Simulation summary

## Ti4CoCu3 (I4mm)
r2SCAN results
volume: 14 Å³/atom

## yttrium gallium tin germanide (Y4Ga2SnGe3) (Cm)
r2SCAN results
density of states within about 0.4 eV of the Fermi level: 0.447 states/eV per atom
shear modulus (Hill average): 40.11 GPa
Young's modulus (Hill average): 102.3 GPa
energy of mixing from Y2GaGe2 and Y2GaSn2 in the Immm structure: 18.50 meV/atom
Poisson's ratio (Hill average): 0.276
longitudinal speed of sound in a polycrystal: 4.598 km/s

## intermetallic PtCu3Zn4 (Pmma), neutral C interstitial (C(i)), 32-atom cell
r2SCAN results
largest shift of a host atom: 0.327 Å

## manganese hafnium fluoride (MnHfF6) (Fm-3m), Y replacing Hf (Y(Hf)), 1 in 4
HSE06 results
remark: doubtful: the run may have ended in a false, metastable or unconverged electronic or spin state
calculated widest gap near the Fermi level: 4.743 eV

## SnSi7Ge8 (P-42m), neutral Ge-on-Si antisite (Ge(Si)) (site 4 of 4), 32-atom cell
r2SCAN results
calculated widest gap near the Fermi level: 0.679 eV
calculated gap between filled and empty levels: 0.679 eV

## Cu3AsS4 (Pmn21), Te replacing Cu (Te(Cu)) (site 2 of 2), 1 in 12
HSE06 results
density of states within about 0.4 eV of the Fermi level: 0.155 states/eV per atom

## strontium palladium copper arsenide (Sr2PdCuAs2) (P-6m2), Ca replacing Sr (Ca(Sr)), 1 in 8
r2SCAN results
substitution energy: 0.1 eV

## Rb3ClBr2 (P-3m1)
r2SCAN results
calculated band gap: 5.0 eV

## calcium magnesium titanium oxide (CaMg2Ti2O7) (Imm2)
r2SCAN+rVV10 results
calculated widest gap near the Fermi level: 2.731 eV
calculated gap between filled and empty levels: 2.731 eV

## Ag7Cu3 (P4/mmm), (110) surface, 8.1 Å film
r2SCAN+rVV10 results
work function: 4.3 eV

## RbSbS2 (P-1), As replacing S (As(S)) (site 4 of 4), 1 in 16
LDA results
remark: doubtful
calculated widest gap near the Fermi level: 1.081 eV

## indium aluminum nitride (InAlN2) (R3m), As replacing N (As(N)) (next to 1 Al and 3 In), 1 in 16
HSE06 results
remark: doubtful: the k-mesh, or the interpolation on it, may be too coarse
substitution energy: 3.9 eV

## strontium nickel silicide (SrNiSi) (P213)
SevenNet-0 (machine-learned potential) results
remark: without LO-TO splitting
highest zone-center phonon frequency: 315 cm-1

## CaYSeS (11-20) surface (R3m), 4.0 Å film
LDA results
remark: doubtful: it includes the strain energy of another functional's geometry
surface energy: 1.1 J/m2

## zinc metagermanate (ZnGeO3) (Pnma)
HSE06 results
lattice constant a: 5.071 Å
lattice constant b: 7.306 Å
lattice constant c: 4.990 Å

## Bi4AlGa3O12 (P2)
r2SCAN results
volume: 14 Å³/atom